DFT results

Calculations on LuO4Pu (P4/mmm, tetragonal) with DFT-r2SCAN yield an effective hole mass parallel to the ab plane of 0.76 m_0 and a hole effective mass along the c axis of 3.2 m_0.